Calculated properties

With r2SCAN+rVV10, we obtain for the reaction Si-O + H2O → Si-OH + H-O of one molecule with one Si-O bond in amorphous SiO2 of ordinary density, built by bond switching (at one 1.62 Å bond picked as typical, with the attacked Si bonded to 4 O, and the leaving O to 2 Si at an angle of 157° to the bond, with the molecule beside it, before it reacts) (remark: the glass is a bond-switching model) an attacked-Si Bader charge of 3.27 e, an AIM charge on the departing oxygen atom of -1.65 e, a Bader charge of the oxygen from the molecule of -1.25 e and a QTAIM charge of the transferred H atom of 0.62 e.
Calculations on a Cl atom (bonded to Ru of the surface) of reacted SOCl2 (split into OS (on Ru) and 2 × Cl (on Ru)) on Ru(0001), with a quarter layer of O in hcp hollows (2×2) (coverage 0.99 per nm²) with r2SCAN+rVV10 (remark: other products may be lower) yield a Cl–Ru bond length to the surface of 2.30 angstrom and a height along the surface normal, measured from the adsorbate-free slab's topmost heavy atom of 1.1 angstrom.
Calculations on the reaction Cl(g) + H* → HCl(g) (abstraction by a radical) at a surface C atom at a step's edge on H-covered 4H-SiC(0001) surface with steps one bilayer high (slab model with a 2.62 nm² lateral cell) with rev-vdW-DF2//r2SCAN+rVV10 (remark: r2SCAN+rVV10 missed its lab check on barriers; a barrierless path may exist; a higher saddle may lie on the way; other bonds change too) yield a barrier height with respect to the start of the path of 0.54 eV, a saddle-point energy relative to the separated reactants of -0.46 eV, a reverse barrier from an intermediate of 0.38 eV and a maximum uphill energy along the full pathway through desorption, from any state to any later one of 0.84 eV.
With ωB97M-V//ωB97X-D3(BJ), we obtain for gaseous FeI2(CO) (name: carbonyldiiodoiron) (remark: not checked against measurements; spin-contaminated) an adiabatic ionization energy (rearranged cation) of 8.96 eV.
Calculations on interstitial H in amorphous In-Ga oxide (In:Ga = 1:5) (mean over samples, Fermi level at the conduction band minimum, against ½H2) with HSE06 (relaxed in HSE06) (remark: a learned potential made the glass; the activation energy is too high, to judge by measurements) yield a formation plus migration energy for long-range diffusion, from the lowest-energy site, charge state +1 of 0.88 eV.
Calculations on orthorhombic CaSi (calcium monosilicide) (space group Cmcm) (off-stoichiometric, +0.2 at.% Si) with r2SCAN + dilute-defect thermodynamics (remark: this method missed its lab check on diffusion in compounds; uses lower magnetic states in which it wasn't relaxed) yield an Ea^eff (V_Ca, a axis, 300 °C), formation + migration of 1.52 eV and an effective diffusion activation energy Ea at 300 °C, Ca self-interstitial mechanism, a direction, sum of formation and migration energies of 5.78 eV.
With transition-state theory on optB88-vdW//r2SCAN+rVV10, we obtain for the reaction O-H* + MoCl5 → O-MoCl4* + HCl at a full inhibitor layer of butyltrihydroxysilane (bound by Si(nBu)(OH)3 + OH* → SiC4H11O3* + H2O; 3.6 per nm²), less one molecule per cell, on amorphous Al2O3 with 7.2 OH/nm² (1.11 nm² periodic slab, gas held at 10 Pa) (remark: not checked against measurements; a product has no bond to the surface, and might desorb; an unconfirmed saddle; one patch of a glass that a learned potential made; the reference layer relaxed to a lower form; the slab has a lower form; with estimated vibrations) a common logarithm of the rate coefficient for the reverse process (per second) at 400 °C of 11.8.
With HSE06, we obtain for a near-interface N dangling bond back-bonded to two Si and one Al for Si3N4 on polar Al0.25Ga0.75N faces (1.2 Å into the amorphous Si3N4 from interface 1, the metal face, (0001), of Al0.25Ga0.75N against Si3N4, total charge 0, reaction: N-H + H′2 → N-H′ + HH′) (remark: one path at one site in one model; an end point may not be fully relaxed; more than one step, with one saddle converged; not checked against measurements) a saddle-point energy measured from the neutral passivated site and a gas-phase H2 molecule at infinite separation of 2.51 eV.
With PBEsol + non-self-consistent spin-orbit coupling on rescaled r2SCAN geometries, we obtain for a free-standing 0.95 nm thick (111) film of Au (space group Fm-3m) (4 atomic layers, 300 K, current along [1-21]) (remark: not checked against measurements) a Sharvin conductance per unit width with EF shifted by -0.2 eV of 10.5 G₀/nm, a Sharvin conductance per unit width with EF shifted by -0.1 eV of 10.6 G₀/nm, a Sharvin conductance per unit width with EF shifted by +0.1 eV of 10.9 G₀/nm and a Sharvin conductance per unit width with EF shifted by +0.2 eV of 11.1 G₀/nm.
With RPBE on r2SCAN+rVV10 geometries, we obtain for a metal-ferroelectric-metal stack of (001)-oriented P4mm PbTiO3 and V(001) electrodes at zero bias (16 cation planes thick, ending in TiO2 below and PbO above, bcc V strained to fit the film, abrupt single-domain model, polarized away from the top interface) (remark: not checked against measurements; the electrode is strained by up to 7.9%; sensitive to the k-mesh; carriers spilled into the film in r2SCAN+rVV10, so barriers and fields reflect a pinned band edge, not the interface) an out-of-plane electric field in the film (negative when opposite to the polarization) of -1.0 MV/cm.
With scalar-relativistic ωB97M-V, we obtain for an isolated pair of neutral He atoms (lowest electronic state found, relative to the separate atoms) (remark: the same calculation in r2SCAN missed its lab check on noble gases' repulsion below 80 eV) an E_int at R = 0.05 Å of 923.1 eV, an E_int at R = 0.07 Å of 602.6 eV, an E_int at R = 0.1 Å of 369.9 eV, an E_int at R = 0.125 Å of 266.7 eV, an E_int at R = 0.15 Å of 201.6 eV and an E_int at R = 0.2 Å of 127.2 eV.
With r2SCAN+rVV10//rev-vdW-DF2, we obtain for AlH2F(ads) → AlHF(ads) + H(ads) on Al-terminated RuAl(100) (remark: this method puts whole depositions too far uphill) a reaction energy with each species adsorbed separately of 0.84 eV.
With RPBE//rev-vdW-DF2, we obtain for CH3CO* → CH3* + CO* on Ir(111) (remark: not checked against measurements) a reaction energy with each species adsorbed separately of -0.62 eV.
Calculations on a vdW heterobilayer with WSe2 as the bottom layer and H-WSTe as the top layer (Te-W-S, Te at the interface) in AbA CbC registry (stacking listed bottom to top, anions in uppercase, layers strained to a common in-plane lattice constant) with rev-vdW-DF2 with spin-orbit coupling (remark: not checked against measurements) yield a valence band maximum with respect to the top-side vacuum level, at 0.06 of the Γ→K distance of -5.951 eV, a proportion of the valence-band-edge state localised in layer 1 from the bottom of 2 %, a proportion of the valence-band-edge state localised in layer 2 from the bottom of 98 %, an EC(K) − E_vac,top of -5.148 eV, a share of the CBM partial charge density in layer 1 from the bottom of 100 % and a share of the CBM partial charge density in layer 2 from the bottom of 0.00 %.
With HSE06, we obtain for an N vacancy near the Si3N4/GaN interface, polar faces of GaN (interface 2 between GaN (N face, (000-1)) and amorphous Si3N4, 5.3 Å into the Si3N4, 3 Si nearest neighbours) (remark: one site in one model; this method missed its lab check) a Fermi contact coupling of 29Si at the atom carrying the most spin, charge state 0 of -633.9 MHz.
Calculations on Ag_Si in 4H-silicon carbide (space group P63mc) (4H, Si(h) site, neutral charge state, 3 unpaired electrons) with r2SCAN yield an on-site force constant of Ag along the softest direction of 11.4 eV/Å², an intermediate principal value of the onsite force-constant tensor Φii of the silver atom of 11.7 eV/Å² and a maximum principal value of the onsite force-constant tensor Φii of the silver atom of 11.7 eV/Å².